First-principles data

Q: What does SevenNet-0 (machine-learned potential) give for Y₄GeSe₃ (space group P2/c, no. 13)?
A: The lowest zone-center optical phonon frequency (negative if imaginary) is 34.81 cm^-1.

Q: What does MACE-MPA-0 (machine-learned potential) give for Nb₄CoPt₃Si₄ (space group Pm, no. 6)?
A: The lowest zone-center optical phonon frequency (negative if imaginary) is 88.54 cm^-1.

Q: What does PBEsol give for In₂W₃O₁₂ (space group Pbcn, no. 60) (ε_biax = +3% in the (001) plane, all other strains zero)?
A: The lowest zone-center optical phonon frequency (negative if imaginary) is 40.12 cm^-1.

Q: What does PET-OMat-S (machine-learned potential) give for Cd₂Zn₄SeTe₅ (space group P3m1, no. 156)?
A: The lowest zone-center optical phonon frequency (negative if imaginary) is 21.80 cm^-1.

Q: What does PBEsol give for ScInO3 (space group R-3)?
A: The lowest zone-center optical phonon frequency (negative if imaginary) is 126.1 cm^-1, the average high-frequency dielectric constant is 4.419, the direction-averaged n(0) is 2.102 and the double refraction (ne − no) is -0.163.

Q: What does PBEsol give for ordered In₀.₅Al₀.₅As (space group P3m1, no. 156) (-3% equibiaxial strain in (11-20))?
A: The lowest zone-center optical phonon frequency (negative if imaginary) is 44.15 cm^-1.

Task: estimate the MACE-MPA-0 (machine-learned potential) result for MgTiPt₄Ga₂ (space group Amm2, no. 38).
Answer: lowest zone-center optical phonon frequency (negative if imaginary) 55.46 cm^-1

Task: estimate the PET-MAD-S 1.6 (machine-learned potential) result for MgMoO₄ (space group I4₁/a, no. 88).
Answer: lowest zone-center optical phonon frequency (negative if imaginary) 90.33 cm^-1

Task: estimate the EAM (force field) result for Fe₃Co₃Pt₄ (space group P3m1, no. 156).
Answer: lowest zone-center optical phonon frequency (negative if imaginary) 28.00 cm^-1

Task: estimate the rVV10 result for C4F12O5Sb2 (space group C2/c) (at 1 GPa).
Answer: lowest zone-center optical phonon frequency (negative if imaginary) 31.86 cm^-1

Task: estimate the rev-vdW-DF2 result for Cl (space group Cmce, no. 64) (P = 6 GPa).
Answer: lowest zone-center optical phonon frequency (negative if imaginary) 70.20 cm^-1

Task: estimate the PET-OMat-S (machine-learned potential) result for PbMg₂Se₃ (space group P2₁/m, no. 11).
Answer: lowest zone-center optical phonon frequency (negative if imaginary) 44.60 cm^-1

Task: estimate the PBEsol result for LaHg₂Tl (space group Fm-3m, no. 225).
Answer: lowest zone-center optical phonon frequency (negative if imaginary) 70.46 cm^-1

Task: estimate the r2SCAN result for Ti₂MnPt₂CuIn₂ (space group P-4m2, no. 115) (remark: doubtful: the run may have ended in a false, metastable or unconverged electronic or spin state).
Answer: lowest zone-center optical phonon frequency (negative if imaginary) -382.5 cm^-1

Task: estimate the PET-OMat-S (machine-learned potential) result for ScTaMoIr (space group F-43m, no. 216).
Answer: lowest zone-center optical phonon frequency (negative if imaginary) 136.9 cm^-1

Q: What does SevenNet-0 (machine-learned potential) give for Pd₄NiAgSn₂ (space group Pmmm, no. 47)?
A: The lowest zone-center optical phonon frequency (negative if imaginary) is 54.85 cm^-1.

Task: estimate the SevenNet-0 (machine-learned potential) result for Mn2MoN (space group P-6m2).
Answer: lowest zone-center optical phonon frequency (negative if imaginary) 20.55 cm^-1

Q: What does PBEsol give for TiSi (space group Cmmm, no. 65)?
A: The lowest zone-center optical phonon frequency (negative if imaginary) is 150.6 cm^-1.

Task: estimate the PET-OMAD-S (machine-learned potential) result for RhAlCu₂ (space group Pmm2, no. 25).
Answer: lowest zone-center optical phonon frequency (negative if imaginary) 83.84 cm^-1

Q: What does PBEsol give for BiGa₃N₄ (space group Pmm2, no. 25)?
A: The lowest zone-center optical phonon frequency (negative if imaginary) is 68.16 cm^-1.

Task: estimate the PBEsol result for Cs₃RbOI₂ (space group Immm, no. 71).
Answer: lowest zone-center optical phonon frequency (negative if imaginary) 28.41 cm^-1

Task: estimate the MACE-MPA-0 (machine-learned potential) result for Ti₂TaFe (space group P4/mmm, no. 123).
Answer: lowest zone-center optical phonon frequency (negative if imaginary) 123.5 cm^-1

Q: What does PBEsol give for TiCo2Sn (space group P4/mmm) (-0.5% biaxial strain in the (001) plane)?
A: The lowest zone-center optical phonon frequency (negative if imaginary) is 139.2 cm^-1.

Q: What does PET-OMAD-S (machine-learned potential) give for Mo2Ga2C (space group P63/mmc)?
A: The lowest zone-center optical phonon frequency (negative if imaginary) is 19.82 cm^-1.